First-principles data

Formula & Case & Functional & Remark & Stable charge with the Fermi level at the VBM of amorphous Si3N4 [e] & Stable charge with the Fermi level at the CBM of amorphous Si3N4 [e] \\
\hline
dangling bond on a twofold-coordinated N atom (two Si neighbors) close to the SiO₂/Si₃N₄ interface & in the amorphous Si₃N₄, 4.4 Å away from interface 1 & HISS & one site in one model; shallow levels aren't counted & 1 & -1 \\